ordered Cd0.5Zn0.5I2, nanosheet / hybrid DFT (HSE06) / valence band maximum below the vacuum level: 6.78 eV
SnBiSbTe4, sheet / LAK / valence band maximum below the vacuum level: 5.13 eV
BiAsSe2Te, nanosheet / DFT (r2SCAN) (remark: doubtful) / valence band maximum below the vacuum level: 6.09 eV
lead titanium bromide PbTiBr6, nanosheet, uniaxially strained by +3.2% along a shortest lattice vector / DFT (LDA) / valence band maximum below the vacuum level: 6.80 eV
hafnium zirconium titanium sulfide HfZrTiS6, nanosheet / DFT (r2SCAN) / valence band maximum below the vacuum level: 6.56 eV
GeSb2S4, nanosheet / DFT (PBEsol) (remark: doubtful) / valence band maximum below the vacuum level: 6.20 eV
PtSSe, sheet, -1% biaxial strain in its plane / PW91 (remark: doubtful) / valence band maximum below the vacuum level: 6.37 eV
Sc2SeTe2, nanosheet, uniaxially strained in-plane by +3%, normal to a shortest lattice vector / hybrid DFT (HSE06) / valence band maximum below the vacuum level: 5.77 eV
HgGeS2, nanosheet, cell parameters taken from HgGeSe2 / DFT (PBE) (remark: doubtful) / valence band maximum below the vacuum level: 5.87 eV
lead telluride PbTe, nanosheet / optB88-vdW / valence band maximum below the vacuum level: 4.78 eV
Mo3S4Te2, nanosheet, uniaxially strained by -1.6% along a shortest lattice vector / DFT (PBEsol) (remark: doubtful) / valence band maximum below the vacuum level: 4.86 eV
GaTe, sheet / revTPSS / valence band maximum below the vacuum level: 5.38 eV
tantalum rhenium sulfide TaReS4, nanosheet / DFT (PBE) / valence band maximum below the vacuum level: 5.71 eV
manganese iron bromide MnFeBr4, nanosheet / PBEsol+U / valence band maximum below the vacuum level: 6.42 eV
indium gallium selenide In5GaSe6, nanosheet / DFT (PBEsol) (remark: doubtful) / valence band maximum below the vacuum level: 6.01 eV
SnSSe, sheet / DFT (PBEsol) (remark: doubtful) / valence band maximum below the vacuum level: 6.31 eV
ordered Sn0.75Ge0.25O, nanosheet / PBE+SOC / valence band maximum below the vacuum level: 5.06 eV
GeS, nanosheet, strained +0.5% along both in-plane axes / DFT (PBE) / valence band maximum below the vacuum level: 5.12 eV
Sb2Se3, nanosheet / DFT (PBE) / valence band maximum below the vacuum level: 5.49 eV
indium selenide InSe, nanosheet, uniaxially strained by +1% along a shortest lattice vector / DFT (PBE) / valence band maximum below the vacuum level: 5.48 eV
BiSbSeTe2, nanosheet, strained +1% along both in-plane axes / rSCAN (remark: doubtful) / valence band maximum below the vacuum level: 5.59 eV
YSb3Te6, nanosheet / DFT (PBEsol) (remark: doubtful) / valence band maximum below the vacuum level: 5.35 eV
Ge2SbScSe5, sheet, +1% biaxial strain in its plane / WC (remark: doubtful) / valence band maximum below the vacuum level: 5.15 eV
Bi5SbSe9, nanosheet / DFT (PBEsol) / valence band maximum below the vacuum level: 5.72 eV
GaInSSe, nanosheet, strained -1% along both in-plane axes / PBE0@PBE / valence band maximum below the vacuum level: 6.86 eV
InS, sheet / HSE06@PBE / valence band maximum below the vacuum level: 6.86 eV
BiSbTe3, nanosheet, strained +0.8% along both in-plane axes / r²SCAN+rVV10 / valence band maximum below the vacuum level: 5.32 eV
ordered In0.375Ga0.625Se, nanosheet, strained -2% along both in-plane axes / HSE06@PBE (remark: doubtful) / valence band maximum below the vacuum level: 6.23 eV
ordered As2Se1.5S1.5, nanosheet / HSE06@PBE (remark: doubtful) / valence band maximum below the vacuum level: 5.80 eV
ordered W0.5Mo0.5Se2, nanosheet / LAK / valence band maximum below the vacuum level: 5.34 eV
platinum selenide PtSe2, nanosheet / PW91 / valence band maximum below the vacuum level: 5.77 eV
tin selenide SnSe2, nanosheet / DFT (r2SCAN) / valence band maximum below the vacuum level: 6.38 eV